Simulation summary

Task: estimate the ωB97M-V//ωB97X-D3(BJ) result for the reaction AlH(OSiH3)(g) + e⁻ → AlH⁺(g) + SiH3O(g) + 2e⁻ (remark: not checked against measurements).
Answer: thermochemical threshold at 0 K 12.33 eV

Task: estimate the r2SCAN-D4//ωB97X-D3(BJ) result for the gas-phase ion-pair formation e⁻ + GaMeCl → GaMe⁺ + Cl⁻ + e⁻ (remark: not checked against measurements).
Answer: thermochemical threshold at 0 K 7.32 eV

Q: What does r2SCAN-D4//ωB97X-D3(BJ) give for the gas-phase ion-pair formation e⁻ + Mo(NtBu)(OH) → Mo(OH)⁻ + NtBu⁺ (rearranged) + e⁻ (remark: not checked against measurements)?
A: The thermochemical threshold at 0 K is 10.14 eV.

Task: estimate the ωB97M-V//ωB97X-D3(BJ) result for the gas-phase dissociative electron attachment e⁻ + Hthd → (CH3)3CC(OH)CHCO + tBu⁻ (parent molecule: 2,2,6,6-tetramethyl-3,5-heptanedione (enol)) (remark: not checked against measurements).
Answer: thermochemical threshold at 0 K 3.72 eV

Task: estimate the ωB97M-V//ωB97X-D3(BJ) result for the gas-phase dissociative electron attachment e⁻ + PCl4 → PCl3 + Cl⁻ (remark: not checked against measurements).
Answer: thermochemical threshold at 0 K -2.68 eV

Task: estimate the B2GP-PLYP-D3(BJ)//ωB97X-D3(BJ) result for the gas-phase dissociative electron attachment e⁻ + Te(SiMe3)2 → Te(SiMe3) + SiMe3⁻ (remark: not checked against measurements).
Answer: thermochemical threshold at 0 K 2.22 eV

Task: estimate the r2SCAN-D4//ωB97X-D3(BJ) result for the gas-phase dissociative ionization e⁻ + Mg(CF3)2 → Mg(CF3)⁺ + CF3 + 2 e⁻ (remark: not checked against measurements).
Answer: thermochemical threshold at 0 K 10.01 eV

Task: estimate the CCSD(T)//ωB97X-D3(BJ) result for the gas-phase electron-impact dissociative ionization GaOCl + e⁻ → Cl⁺ + GaO + 2e⁻ (remark: not checked against measurements).
Answer: thermochemical threshold at 0 K 16.63 eV

Task: estimate the r2SCAN-D4//ωB97X-D3(BJ) result for dissociative electron ionisation of an isolated AgCl(N2) molecule into Ag(N2)⁺, atomic chlorine and 2 outgoing electrons (remark: not checked against measurements).
Answer: thermochemical threshold at 0 K 10.95 eV

Task: estimate the CCSD(T)//ωB97X-D3(BJ) result for LuO(g) + e⁻ → Lu(g) + O⁻(g) (remark: not checked against measurements; includes a large, rough spin-orbit shift; an atom's spin-orbit lowering may be too small).
Answer: thermochemical threshold at 0 K 5.31 eV

Task: estimate the ωB97M-V//ωB97X-D3(BJ) result for the dipolar dissociation (DD) channel e⁻ + GeF4(NH3) → F⁻ + [GeF3(NH3)]⁺ + e⁻ (gas phase) (remark: not checked against measurements).
Answer: thermochemical threshold at 0 K 8.95 eV

Task: estimate the CCSD(T)//ωB97X-D3(BJ) result for the dissociative attachment process e + SiHClBrI → I + SiHClBr⁻ in the gas phase (remark: not checked against measurements).
Answer: thermochemical threshold at 0 K 0.60 eV

Q: What does PBE0-D3(BJ)//ωB97X-D3(BJ) give for the gas-phase dissociative electron attachment e⁻ + Rh(CO)(CNMe) → Rh(CO)⁻ + CNMe (CNMe: methyl isocyanide) (remark: not checked against measurements)?
A: The thermochemical threshold at 0 K is 0.70 eV.

Task: estimate the B2GP-PLYP-D3(BJ)//ωB97X-D3(BJ) result for the polar dissociation of an isolated C2F5CN molecule to C2F5⁺ and CN⁻ by electron impact (parent molecule: pentafluoropropionitrile) (remark: not checked against measurements).
Answer: thermochemical threshold at 0 K 10.12 eV

Task: estimate the B2GP-PLYP-D3(BJ)//ωB97X-D3(BJ) result for the gas-phase dissociative ionization e⁻ + HMe-amd → CH3NC(CH3)NH + CH3⁺ + 2 e⁻ (parent molecule: N,N'-dimethylacetamidine) (remark: this method's mean absolute error is over its lab check's limit).
Answer: thermochemical threshold at 0 K 13.14 eV

Q: What does ωB97M-V//ωB97X-D3(BJ) give for gas-phase negative ion formation via e⁻ + SiH3O → SiH3 + O⁻ (parent molecule: siloxy radical) (remark: not checked against measurements)?
A: The thermochemical threshold at 0 K is 3.19 eV.